crystal, symmetry, method, volume [A^3/atom]
La2Ta2O9, C2/m, vdW-DF2, 15.8